Calculated properties

tetragonal Nd5LiS8 (space group I-4) was studied in DFT (r2SCAN) (remark: 4f levels left out), where its energy above the ground-state hull equals 13 meV/atom and its density equals 5.21 g/cc. La3SbO7 (space group Cmcm) was studied in DFT (r2SCAN), where its atomic volume equals 15 A^3/atom. orthorhombic Cu10ScSr (space group Pmmm) was studied in DFT (r2SCAN), where its CIELAB lightness equals 80, its a* equals 3, its b* value equals 5 and its chroma C* equals 6. Within DFT (r2SCAN), Li2PbUO6 (space group R3) is found to have a theoretical minimum direct band gap with spin-orbit coupling of 1.82 eV. triclinic C30H22 (space group P-1) was studied in r2SCAN+rVV10, where its incompressibility equals 11 GPa. Within DFT (r2SCAN), cubic IrYRa2O6 (space group Fm-3m) is found to have a real relative permittivity (n² − k²) at 633 nm of 6.0 and an Im(ε) at 633 nm of 0.91. orthorhombic YbRbBr3 (space group Pnma) was studied in r2SCAN+rVV10 shifted to the HSE06 gap, where its static refractive index n(0) equals 1.73, its electronic part of the relative permittivity (εel) equals 3.00, its n at 589 nm equals 1.77, its zero-frequency electronic birefringence Δn(0) equals 0.007, its birefringence at 589 nm equals 0.008 and its Abbe number (νd) equals 24. orthorhombic Hg4BaK (space group Imm2) was studied in DFT (r2SCAN), where its Vzz(K) equals 0.94 ×10²¹ V/m², its asymmetry parameter of the electric field gradient at K equals 0.16, its magnitude of CQ(K) equals 1.36 MHz, its position of the highest-frequency peak in the potassium NQR spectrum equals 0.685 MHz, its Vzz(Ba) equals -4.66 ×10²¹ V/m² and its asymmetry parameter of the electric field gradient at Ba equals 0.81. Within DFT (r2SCAN), cubic Al20V2Y (space group Fd-3m) is found to have a volume-normalized absorption cross section of a small nanosphere in water (400–700 nm) of 10 μm²/μm³ and a volume-normalized absorption cross section of a small nanosphere in water (700–1350 nm) of 2.4 μm²/μm³. Within r2SCAN+rVV10, triclinic InI2Br (space group P1) is found to have an in-plane me* of 1.0 m_e, an electron density-of-states effective mass of 2.5 m_e, a CB effective density of states at 300 K of 9.8e+19 per cm³, an E_CB2 − E_CB1 of 0.37 eV, a hole mass of 1.4 m_e and an effective mass of holes within the layers of 0.97 m_e. K2U2SnSe6 (space group C2/m) was studied in r2SCAN+rVV10, where its saturation magnetic polarisation Js equals 0.13 T and its P(EF) equals 100 %. Within DFT (r2SCAN), PdIrF6 (space group P-31c) is found to have an average QTAIM atomic volume of Pd of 14.8 Å3, an average QTAIM atomic volume of Ir of 12.0 Å3 and an average QTAIM atomic volume of F of 12.8 Å3. Within r2SCAN+rVV10, triclinic HgAg4Cl8 (space group P-1) is found to have a net spin moment of 0.0 μB/atom. Within DFT (r2SCAN), triclinic In2F3 (space group P-1) is found to have an In 5s orbital occupancy per atom of 1.1, a band center ε_5s − E_VBM of occupied In states of -4.02 eV, an In 5p orbital occupancy per atom of 0.9, a band center ε_5p − E_VBM of occupied In states of -4.07 eV, a F 2p orbital occupancy per atom of 5.5 and a band center ε_2p − E_VBM of occupied F states of -5.39 eV. monoclinic IrNi3V (space group Cm) was studied in DFT (r2SCAN), where its electronic density of states N(EF) with SO coupling equals 1.08 per eV per atom and its cohesive energy Ec including the spin-orbit interaction equals 5.16 eV/atom. tetragonal Ir2MgPa2 (space group P4/mbm) was studied in DFT (r2SCAN), where its resistivity–mean free path product along the worst axis equals 25.6 ×10⁻¹⁶ Ω m². Within r2SCAN+rVV10 shifted to the HSE06 gap, C14H11ClO2 (space group P-1) is found to have a RI at 589 nm (vibration direction 4° from b) of 1.62, a refractive index at 589 nm in a direction 36° from the a axis of 1.97 and a refractive index at 589 nm at 38° to the c axis of 2.16. tetragonal Pd4MnSr2As3 (space group P-4m2) was studied in DFT (r2SCAN), where its DOS at the Fermi level equals 0.46 per eV per atom. monoclinic Bi3SbTe2 (space group C2/c) was studied in r2SCAN+rVV10, where its E_f equals -0.1 eV/atom. Within DFT (r2SCAN), monoclinic GaFe3Mn (space group P21/m) is found to have an E_f of 0.0 eV/atom. Within r2SCAN+rVV10 shifted to the HSE06 gap, tetragonal AlHgCs2Br5 (space group I4mm) is found to have a refractive index for 589 nm light polarised normal to the c axis of 1.98 and a RI at 589 nm (along c) of 1.96. Within DFT (r2SCAN), monoclinic Au3Sb2 (space group C2/c) is found to have a volume-normalized absorption cross section of a small nanosphere in water (400–700 nm) of 16 μm²/μm³ and a volume-normalized absorption cross section of a small nanosphere in water (700–1350 nm) of 5.1 μm²/μm³. hexagonal LuNa3Si2O7 (space group P63/m) was studied in DFT (r2SCAN), where its electron density-of-states effective mass equals 0.51 m_e, its CB effective density of states at 300 K equals 9.1e+18 per cm³, its E_CB2 − E_CB1 equals 0.66 eV, its hole mass equals 21 m_e, its density of states effective mass of holes equals 18 m_e and its effective valence band density of states (300 K) equals 1.9e+21 per cm³. monoclinic Cu2Pt2Ni3 (space group C2/m) was studied in DFT (r2SCAN) (remark: metallic, and in good metals electrons carry most of the heat), where its Pugh's ductility index (B/G) equals 2.76, its longitudinal wave speed cL equals 4.71 km s⁻¹, its transverse speed of sound equals 2.33 km s⁻¹, its average elastic wave velocity vm equals 2.61 km s⁻¹, its Debye temperature θD equals 337 K and its minimum lattice thermal conductivity equals 0.98 W/(m K). BaLaTe2 (space group P63/mmc) was studied in r2SCAN+rVV10, where its width of the photon-energy range with hyperbolic dispersion equals 0.00 eV and its mean imaginary part of the interband dielectric function from 800 to 2500 nm equals 4.4. ScMoAl (space group Imma) was studied in DFT (r2SCAN), where its volume-normalized absorption cross section of a small nanosphere in water (400–700 nm) equals 16 μm²/μm³ and its volume-normalized absorption cross section of a small nanosphere in water (700–1350 nm) equals 5.0 μm²/μm³. Within r2SCAN+U, orthorhombic CoNiMg14O16 (space group Pmmm) is found to have a shear modulus of 130 GPa, an elastic modulus (E) of 311 GPa, a Poisson's coefficient ν of 0.20, a density of 3.98 g/cc, a hydrostatic bulk modulus of 171 GPa and a universal anisotropy factor AU of 0.11. Within r2SCAN+rVV10, Sb-121 Mossbauer data on orthorhombic SnCs2Sb (space group Pmc21) is found to have an average isomer shift relative to InSb of 0.14 mm/s. monoclinic In5Au3Mg (space group C2/c) was studied in DFT (r2SCAN), where its E_f equals -0.4 eV/atom. tetragonal FeMgGe4 (space group I4/mcm) was studied in DFT (r2SCAN), where its Fe 3d orbital occupancy per atom equals 7.1, its iron 3d band centre (filled states only, Fermi level at zero) equals -2.00 eV, its Ge 4s orbital occupancy per atom equals 1.6, its germanium 4s band centre (filled states only, Fermi level at zero) equals -8.30 eV, its Ge 4p orbital occupancy per atom equals 2.8 and its germanium 4p band centre (filled states only, Fermi level at zero) equals -3.84 eV. tetragonal Sc2La2Ge2H (space group I4/mmm) was studied in DFT (r2SCAN), where its avg. Bader charge (La) equals 1.24 e, its avg. Bader charge (Sc) equals 1.36 e, its avg. Bader charge (Ge) equals -2.16 e and its avg. Bader charge (H) equals -0.87 e. Within DFT (r2SCAN), cubic MgSc3O (space group Pm-3m) is found to have an E_f of -1.3 eV/atom.